Calculated properties

[r2SCAN+rVV10] NbPb2 in P6222: mean density of states in a window of roughly ±0.4 eV centred on E_F = 0.543 states/eV per atom
[RPBE] NbW2S3Se3, neutral Se vacancy (next to 3 W) in a sheet, 27-atom cell: mean density of states in a window of roughly ±0.4 eV centred on E_F = 0.362 states/eV per atom
[PBEsol] omega-phase Ti, neutral Ti self-interstitial (Ti(i)), 36-atom simulation cell: mean density of states in a window of roughly ±0.4 eV centred on E_F = 1.121 states/eV per atom
[PBEsol] Ge1 Pt6 Si2 in P-6: mean density of states in a window of roughly ±0.4 eV centred on E_F = 0.226 states/eV per atom
[r2SCAN+D3(BJ)+SOC] AgSn2 in Fm-3m, Al substituting for Sn, 1 in 16 (remark: doubtful): mean density of states in a window of roughly ±0.4 eV centred on E_F = 0.458 states/eV per atom
[PBEsol] Ag1 Pt1 Ru2 in P3m1, Ru-site Au (Au(Ru)) (site 5 of 6), with 5.56% gold: mean density of states in a window of roughly ±0.4 eV centred on E_F = 0.740 states/eV per atom
[GFN1-xTB (tight binding)] Nb1 S5 Se3 W3 in Pm (remark: doubtful: it relaxed to a cell whose proportions differ from the given one's by over 8%): mean density of states in a window of roughly ±0.4 eV centred on E_F = 0.419 states/eV per atom, mixing enthalpy with respect to Pm NbW3Se8 and Pm NbW3S8 = -31.01 meV atom⁻¹
[LDA] Al1 Ni1 Y1 in P31m: mean density of states in a window of roughly ±0.4 eV centred on E_F = 0.719 states/eV per atom
[PBE] W in Im-3m: mean density of states in a window of roughly ±0.4 eV centred on E_F = 0.471 states/eV per atom
[PBEsol] Ta4SeS in P4mm, Te substituting for S, 1 in 4: mean density of states in a window of roughly ±0.4 eV centred on E_F = 0.551 states/eV per atom
[r2SCAN] Si5C in P3m1, P substituting for C, 1 in 4: mean density of states in a window of roughly ±0.4 eV centred on E_F = 0.089 states/eV per atom
[r2SCAN] bcc Ta, substitutional Mo (Mo(Ta)), with 12.5% molybdenum: mean density of states in a window of roughly ±0.4 eV centred on E_F = 1.149 states/eV per atom
[PBE] Co3 Ge2 Si1 Ti3 in P3: mean density of states in a window of roughly ±0.4 eV centred on E_F = 0.753 states/eV per atom
[PBE] Ag2 La1 in Fd-3m (remark: doubtful): mean density of states in a window of roughly ±0.4 eV centred on E_F = 0.993 states/eV per atom
[PBE] tetragonal WSi2 in I4/mmm, neutral W vacancy, 27-atom cell: mean density of states in a window of roughly ±0.4 eV centred on E_F = 0.168 states/eV per atom
[r2SCAN] B-phase VO2: mean density of states in a window of roughly ±0.4 eV centred on E_F = 0.351 states/eV per atom, spin polarization P close to the Fermi level = 99.98 %, largest local magnetic moment (spin contribution) = 0.950 μ_B
[LDA] Fe5 Mn1 Se6 in P-3m1: mean density of states in a window of roughly ±0.4 eV centred on E_F = 1.065 states/eV per atom, spin polarization P close to the Fermi level = -3.24 %, largest local magnetic moment (spin contribution) = 2.432 μ_B
[PBE] Mn2ZnTe3 in P-3m1, neutral Mn-on-Te antisite (next to 3 Mn and 3 Zn), 24-atom cell: mean density of states in a window of roughly ±0.4 eV centred on E_F = 0.567 states/eV per atom, spin polarization P close to the Fermi level = -11.41 %, total magnetic moment per cell = 33.9 μ_B, largest local magnetic moment (spin contribution) = 3.977 μ_B
[PBE] In1 Pt1 Sc1 in P31m, neutral antisite In on the Sc sublattice (In(Sc)), 27-atom simulation cell: mean density of states in a window of roughly ±0.4 eV centred on E_F = 0.520 states/eV per atom
[PBEsol] Ge1 Mn2 Ru1 in F-43m (remark: doubtful): mean density of states in a window of roughly ±0.4 eV centred on E_F = 0.503 states/eV per atom, largest local magnetic moment (spin contribution) = 2.647 μ_B
[PW91] RhCoAl2 in P4/mmm: mean density of states in a window of roughly ±0.4 eV centred on E_F = 0.363 states/eV per atom, spin polarization P close to the Fermi level = 15.67 %, largest local magnetic moment (spin contribution) = 0.278 μ_B
[PBE+D3(BJ)] Ba2CaPbO in P4/mmm: mean density of states in a window of roughly ±0.4 eV centred on E_F = 0.245 states/eV per atom, Hill shear modulus = 27.12 GPa, Hill Young's modulus E_H = 66.35 GPa, largest normal-mode wavenumber at the simulation cell's Brillouin-zone center = 229.3 cm^-1
[revPBE] IrO2 in P42/mnm: mean density of states in a window of roughly ±0.4 eV centred on E_F = 0.496 states/eV per atom
[PBE] rock-salt NiO: mean density of states in a window of roughly ±0.4 eV centred on E_F = 0.586 states/eV per atom, spin polarization P close to the Fermi level = -12.19 %, largest local magnetic moment (spin contribution) = 1.450 μ_B; vs lab value: ordered moment 2 μB (for Ni, bulk)
[LDA] In2PSb in P3m1, Hg substituting for In (next to 1 P and 3 Sb), 1 in 18: mean density of states in a window of roughly ±0.4 eV centred on E_F = 0.110 states/eV per atom
[LDA] F1 N2 Rb1 W1 in P4/mmm: mean density of states in a window of roughly ±0.4 eV centred on E_F = 0.333 states/eV per atom, Hill shear modulus = 112.4 GPa, Hill Young's modulus E_H = 280.8 GPa, C11 = 532.1 GPa, C12 = 92.79 GPa, C13 = 65.31 GPa
[r2SCAN+rVV10] C1 N2 Nb2 V1 in I4/mmm, neutral vacant C site (Va(C)), 30-atom simulation cell: mean density of states in a window of roughly ±0.4 eV centred on E_F = 0.389 states/eV per atom
[PBEsol] Cu2 Zn1 in I4/mmm, neutral interstitial O atom (O(i)), 27-atom simulation cell: mean density of states in a window of roughly ±0.4 eV centred on E_F = 0.266 states/eV per atom
[LDA] In3 N4 Y1 in Pm-3m, neutral vacant N site (Va(N)) (next to 4 In and 2 Y), 32-atom simulation cell: mean density of states in a window of roughly ±0.4 eV centred on E_F = 0.099 states/eV per atom
[TPSS] Si2CGe in R3m, B substituting for C, 1 in 7 (remark: doubtful): mean density of states in a window of roughly ±0.4 eV centred on E_F = 0.197 states/eV per atom
[SCAN] Li2Si in R-3m, Zn substituting for Li (11-fold site), 1 in 16: mean density of states in a window of roughly ±0.4 eV centred on E_F = 0.188 states/eV per atom
[SCAN] TiAl3 in C2/m, neutral Ti vacancy, 24-atom cell: mean density of states in a window of roughly ±0.4 eV centred on E_F = 0.581 states/eV per atom